When thallium tin sulfide (Tl2SnS3) (C2/m) (lattice parameters and atomic positions from r2SCAN+rVV10) is calculated with HSE06 hybrid DFT, the calculated Eg is 1.40 eV. Experimentally, it has a band gap of 1.44 eV (indirect).
When C15 Zn2Zr (Fd-3m) is calculated with HSE06 hybrid DFT, the θD is 405 K. When Zn2Zr (Fd-3m) is measured, the Debye temperature is 327 K (cubic Laves phase, MgCu2 type, polycrystal, calorimetric, at 0 K, zero field).